First-principles data

We ran PET-OMat-S (machine-learned potential) on Li2Ga2TeSe3 [Fmm2] and found that its formation enthalpy is -0.82 eV per atom.